DFT results

When an antiparallel bilayer of SnSe2 midway between AbC AcB and AbC BaC stacking (sites lettered from the bottom, anions in capitals, doped by two symmetric gates, carriers at 300 K, atoms held fixed) is calculated with rev-vdW-DF2 (remark: not checked against measurements), the electronic free energy relative to AbC AcB stacking with 3×10¹³ electrons per cm² is 21.69 meV per unit cell. When an antiparallel bilayer of PtSe2 midway between AbC AcB and AbC BaC stacking (sites lettered from the bottom, anions in capitals, doped by two symmetric gates, carriers at 300 K, atoms held fixed) is calculated with DFT-LDA (remark: not checked against measurements), the electronic free energy relative to AbC AcB stacking with 3×10¹³ electrons per cm² is 34.99 meV per unit cell. When a stack of two oppositely oriented PtS2 monolayers halfway between the AbC AcB and AbC BaC arrangements (planes listed from the bottom, A/B/C for anions, doped via symmetric top and back gates, Fermi-Dirac smearing of 300 K, atomic coordinates frozen) is calculated with r²SCAN+rVV10 (remark: not checked against measurements), the electronic free energy relative to AbC AcB stacking with 3×10¹³ electrons per cm² is 21.80 meV per unit cell. We ran rev-vdW-DF2 on an antiparallel bilayer of ZrSe2 midway between AbC AcB and AbC BaC stacking (sites lettered from the bottom, anions in capitals, doped by two symmetric gates, carriers at 300 K, atoms held fixed) (remark: not checked against measurements) and found that its electronic free energy relative to AbC AcB stacking with 3×10¹³ electrons per cm² is 12.83 meV per unit cell.